Simulation summary

Compound  Space group  Functional  Equilibrium crystal shape (ECS) elongation  Wulff shape flatness  Surface area fraction of the dominant form on the equilibrium crystal shape [%]  Mean surface energy of the equilibrium morphology [J m⁻²]  Formation energy of a 5-nanometer particle [eV per atom]  Equilibrium morphology sphericity
Cu3GeSe4  I-42m  r²SCAN+rVV10  1  1.02  27  0.65  -0.195  0.97